Simulation summary

## tetragonal InGaAl2N4 (No. 111), (001) biaxial strain, ε∥ = +2%, ε⊥ = 0
DFT-PBEsol results
calculated minimum vertical band gap: 1.695 eV

## RuPdZnGa (F$\bar{4}$3m)
PBEsol+SOC results
density of states within about 0.2 eV of the Fermi energy: 0.350 states/eV per atom
average band velocity magnitude at E$_F$: 6.100 10⁵ m/s

## TaCuGe2 (P4/mmm)
DFT-PBEsol results
formation energy: 0.01 eV atom⁻¹

## NaLi$_2$Lu$_3$S$_6$ (C2/m)
DFT-HSE06 results
remark: doubtful: it includes the strain energy of another functional's geometry
LiLuS$_2$–NaLuS$_2$ mixing energy (R$\bar{3}$m endmembers as reference): 9.982 meV/atom

## LuGaSe$_2$ (R$\bar{3}$m)
DFT-HSE06 results
mean atomic volume: 25.9 Å^3/atom

## Cd2SSe (I41/amd), +1.5% biaxial strain in the (001) plane
HISS results
mean atomic volume: 21.8 Å^3/atom

## TlPd5As (P4/mmm), on the lattice of CdPd5As
DFT-r2SCAN results
remark: without LO-TO splitting
highest optical phonon frequency at Γ: 239 1/cm

## TiCoPtGa (I$\bar{4}$m2), under 2 GPa pressure
TM results
mean atomic volume: 13.3 Å^3/atom

## MnFeAl$_2$ (P4/mmm), (100) in-plane biaxial strain of +2%
PBEsol+DMFT results
largest screened d-shell local moment in the paramagnetic phase: 2.341 Bohr magnetons
maximum instantaneous local moment of a d shell: 2.807 Bohr magnetons

## paramontroseite VO2 (Pnma), -2% biaxial strain in the (001) plane
DFT-PBEsol results
lowest Γ-point phonon frequency excluding acoustic modes (imaginary reported as negative): 76.42 1/cm

## Si5C2Ge3 (R3m), at 8 GPa
DFT-r2SCAN results
calculated energy gap: 0.00 eV

## InAl$_5$As$_4$Sb$_2$ (P3m1)
DFT-PBEsol results
incompressibility: 60 GPa

## BaSrCa2Li (P4/mmm)
DFT (LDA) results
density of states within about 0.2 eV of the Fermi energy: 1.489 states/eV per atom

## MnSi2 (P4/mmm)
r2SCAN+SOC results
total magnetic moment per atom: 0.26 μB per atom

## ordered Hg$_{0.2}$Zn$_{0.8}$S (I$\bar{4}$), biaxially strained by +1.6% in the (001) plane, cell otherwise fixed
DFT-PBEsol results
remark: doubtful
relative permittivity ε$_r$ (electronic contribution, averaged over directions): 6.824
direction-averaged n(0): 2.612

## K4SeSO6 (P3m1, no. 156)
r2SCAN+D3(BJ) results
lowest Γ-point phonon frequency excluding acoustic modes (imaginary reported as negative): -65.68 1/cm
relative permittivity ε$_r$ (electronic contribution, averaged over directions): 2.483
direction-averaged n(0): 1.576
linear birefringence (e-ray index minus o-ray index): -0.045

## PdSn$_2$ (Fm$\bar{3}$m), under uniaxial strain of +1.5% in the [001] direction
DFT-r2SCAN results
remark: without LO-TO splitting
highest optical phonon frequency at Γ: 139 1/cm

## WS3 (P4/ncc)
HSE06+D3 results
lattice parameter a: 5.748 Å
c-axis lattice parameter: 11.73 Å
ρ: 4.800 g/cc
average nearest-neighbor distance: 2.143 Å
average bond length from W to its 5 closest atoms: 2.281 Å

## PbSi$_5$ (Imm2)
DFT (LDA) results
density of states within about 0.2 eV of the Fermi energy: 0.058 states/eV per atom

## TaAg$_3$Zn$_2$ (P4/mmm)
WC results
calculated energy gap: 0.00 eV

## Y$_3$Zn$_2$CdIn$_6$ (C2/m)
r2SCAN+D3(BJ)-ATM results
density of states within about 0.4 eV of the Fermi energy: 0.326 states/eV per atom
YZnIn$_2$–YCdIn$_2$ mixing energy (P4/mmm endmembers as reference): 3.498 meV/atom

## Ba$_3$Sc$_2$S$_6$ (I4/mmm)
r2SCAN-L results
formation energy: -2.27 eV atom⁻¹

## SrCaZn (P4/nmm)
PET-MAD-S 1.6 (machine-learned potential) results
lowest Γ-point phonon frequency excluding acoustic modes (imaginary reported as negative): 69.30 1/cm

## AgCr$_2$BiCl$_8$ (I422)
r2SCAN+rVV10 results
remark: not the ground state
formation energy: -1.19 eV atom⁻¹

## ordered Ga$_{0.625}$Al$_{0.375}$Sb (P3m1)
DFT-PBEsol results
calculated energy gap: 0.20 eV

## V4N2PAs (P-6m2)
DFT-PBEsol results
single-crystal elastic constant C33: 382.3 GPa
single-crystal elastic constant C44: 127.3 GPa
isotropic Poisson ratio (VRH): 0.297
longitudinal sound velocity v$_l$ (polycrystalline): 7.716 km s⁻¹
transverse wave speed c$_T$ in a polycrystalline solid: 4.143 km s⁻¹
Debye temperature derived from elastic moduli: 618.9 K

## MnPtBr6 (R-3)
DFT-r2SCAN results
remark: not the ground state
total magnetic moment per atom: 0.62 μB per atom

## CuAl$_7$ (Cmmm)
DFT-r2SCAN results
mean atomic volume: 15.3 Å^3/atom

## MoAlB$_4$ (P6/mmm), under uniaxial strain of -0.8% in the [1$\bar{1}$00] direction
DFT-HSE06 results
density of states within about 0.2 eV of the Fermi energy: 0.279 states/eV per atom
energy relative to the unstrained structure: 0.915 meV/atom
uniaxial normal stress (compression negative): -4.237 GPa

## ordered Hf$_{0.2}$Zr$_{0.8}$ (Immm), (010) in-plane biaxial strain of -2%
PET-MAD-S 1.6 (machine-learned potential) results
remark: without LO-TO splitting
highest optical phonon frequency at Γ: 187 1/cm

## Li$_6$S$_2$Se (I4/mmm), (001) in-plane biaxial strain of -1.5%
DFT-r2SCAN results
mean atomic volume: 15.8 Å^3/atom

## carbon dioxide (P4$_2$/mnm)
rVV10 results
lowest Γ-point phonon frequency excluding acoustic modes (imaginary reported as negative): 101.5 1/cm